Simulation summary

## Sr$_2$CuNiN$_2$ in Pmmm
r²SCAN results
states at the Fermi level per eV per atom of its element (Sr 4d): 0.11
states at the Fermi level per eV per atom of its element (Cu 3d): 0.070
states at the Fermi level per eV per atom of its element (Ni 3d): 0.68
states at the Fermi level per eV per atom of its element (N 2p): 0.26

## Na$_4$Ca$_2$SnP$_4$ in Cc
r2SCAN+rVV10 shifted to the HSE06 gap results
calculated onset above band gap: 0.30 eV
onset of direct absorption at 10 per μm: 2.90 eV
direct absorption at 589 nm: 2.4 per μm
efficiency of an ideal solar cell 0.5 μm thick by direct absorption: 23.5 %